r2SCAN+D3(BJ)-ATM predicts that triclinic Ru4SeCl9Br2 (#1) (middle dopant pair) (remark: doubtful: it includes the strain energy of another functional's geometry) has a pair interaction energy (negative = attractive) of -0.060 eV.

r2SCAN+D3(BJ) gives hexagonal CdIn7Se8 (#187) (closely spaced dopants) (remark: doubtful) a pair interaction energy (negative = attractive) of -0.559 eV.

DFT (PBEsol) gives triclinic Cd6SnSi5P9As3 (#1) (middle dopant pair) a pair interaction energy (negative = attractive) of -0.068 eV.

HSE06 hybrid DFT predicts that Sr6Ga9Al13Zn2 (C2) (middle pair) (remark: doubtful: it includes the strain energy of another functional's geometry) has a pair interaction energy (negative = attractive) of 0.080 eV.

SevenNet-0+D3(BJ) (machine-learned potential) gives Hg2Sb12Se7Te14 (R3) (far pair) a pair interaction energy (negative = attractive) of 0.036 eV.

SG4 gives Ta6GeSe11 (P-62m) (close pair) (remark: doubtful: it includes the strain energy of another functional's geometry) a pair interaction energy (negative = attractive) of -0.460 eV.

mBEEF gives monoclinic Ca4LaY3Te7S (#8) (distant dopant pair) (remark: doubtful: it includes the strain energy of another functional's geometry) a pair interaction energy (negative = attractive) of 0.038 eV.

WC gives Ta4CdRh11 (Ama2) (far pair) (remark: doubtful: it includes the strain energy of another functional's geometry) a pair interaction energy (negative = attractive) of 0.048 eV.

HSE06 hybrid DFT predicts that triclinic Ag3CdBi8S15 (#1) (middle dopant pair) (remark: doubtful: it includes the strain energy of another functional's geometry) has a pair interaction energy (negative = attractive) of 0.675 eV.

r2SCAN meta-GGA gives Ru4Al7Sb (P1) (middle pair) (remark: doubtful: the cells may differ in a second way, such as a distortion that only some of them made, so their differences needn't come from the stated change) a pair interaction energy (negative = attractive) of -0.570 eV.

HSE06 hybrid DFT predicts that orthorhombic Ni11AsSi4 (#38) (closely spaced dopants) (remark: doubtful: it includes the strain energy of another functional's geometry) has a pair interaction energy (negative = attractive) of 0.517 eV.

DFT (PBEsol) predicts that La3Y6In9Bi2Te16 (P1) (close pair) (remark: doubtful: the reference from which the result counts may be unsound) has a pair interaction energy (negative = attractive) of 0.177 eV.

DFT (PBEsol) predicts that Hf7Nb12Mo2W7C21 (P1) (middle pair) (remark: doubtful: the cells may differ in a second way, such as a distortion that only some of them made, so their differences needn't come from the stated change) has a pair interaction energy (negative = attractive) of 0.906 eV.

HSE06 hybrid DFT predicts that monoclinic Be6Cd2Zn4Te11Br (#8) (closely spaced dopants) (remark: doubtful: it includes the strain energy of another functional's geometry) has a pair interaction energy (negative = attractive) of -0.911 eV.

PET-OMat-S (machine-learned potential) gives tetragonal Rh8Al7Sb (#139) (closely spaced dopants) a pair interaction energy (negative = attractive) of -0.253 eV.

DFT-LDA gives triclinic As14In2Te19 (#1) (distant dopant pair) (remark: doubtful: it includes the strain energy of another functional's geometry) a pair interaction energy (negative = attractive) of -0.245 eV.

HSE06 hybrid DFT gives Hf4Zn5GaAl6 (Fmmm) (middle pair) (remark: doubtful: it includes the strain energy of another functional's geometry) a pair interaction energy (negative = attractive) of 0.015 eV.

DFT (PBEsol) predicts that Sc10TaGe5 (Amm2) (middle pair) (remark: doubtful) has a pair interaction energy (negative = attractive) of 0.064 eV.

DFT (PBEsol) predicts that Mg2Al4Ti2SO11 (P1) (middle pair) (remark: doubtful: the cells may differ in a second way, such as a distortion that only some of them made, so their differences needn't come from the stated change) has a pair interaction energy (negative = attractive) of 0.168 eV.

HSE06 hybrid DFT predicts that orthorhombic Hf3Nb6Al5Hg (#65) (closely spaced dopants) (remark: doubtful: it includes the strain energy of another functional's geometry) has a pair interaction energy (negative = attractive) of -0.049 eV.

PET-OMat-S (machine-learned potential) gives Mg7PbGe4 (C2/m) (close pair) (remark: doubtful: the cells may differ in a second way, such as a distortion that only some of them made, so their differences needn't come from the stated change) a pair interaction energy (negative = attractive) of -0.169 eV.

PET-OMAD-S (machine-learned potential) gives W9Sn2Pt16 (Immm) (close pair) a pair interaction energy (negative = attractive) of -0.075 eV.

HISS predicts that triclinic NbSi7N8O4 (#1) (distant dopant pair) (remark: doubtful: it includes the strain energy of another functional's geometry) has a pair interaction energy (negative = attractive) of -0.445 eV.

optB88-vdW gives triclinic CuPd7Ag10 (#2) (closely spaced dopants) (remark: doubtful: it includes the strain energy of another functional's geometry) a pair interaction energy (negative = attractive) of 0.074 eV.